| compound | space group | case | theory | remark | work-function shift Δφ with respect to the clean surface [eV] |
|---|---|---|---|---|---|
| Cu (copper) | Fm$\bar{3}$m, No. 225 | atomic O adsorbate on the (111)-oriented surface, unreconstructed, with the A step (close-packed, with a square microfacet), on the vicinal (557) surface with terraces 12.4 Å wide, one O per 7.6 Å of step, with O at the step, in an hcp hollow, bonded to 2 Cu of the step's edge and 1 Cu of the terrace | DFT (PBEsol) | converged only to about 0.04 eV | 0.39 |